transition-state theory on RPBE//r2SCAN+rVV10 run on amorphous SiO₂ surface with an OH density of 4.1 nm⁻², reaction O-H* + O-NbCl4* → (O)2NbCl3* + HCl (later ligand exchange; following O-H* + NbCl5 → O-NbCl4* + HCl; the grafted Nb is bonded to one O and one OH of the surface), 1.45 nm² simulation cell (remark: r2SCAN+rVV10 missed its lab check on barriers; a higher saddle may lie on the way; one patch of a glass that a learned potential made) finished: log k (base 10, s⁻¹), 100 °C = 7.1, log k (base 10, s⁻¹), 200 °C = 8.2, log k (base 10, s⁻¹), 300 °C = 8.9, log k (base 10, s⁻¹), 400 °C = 9.4